DFT results

According to HSE06, Al3GaSb4O16 [C2] has a calculated electronic band gap of 3.7 eV.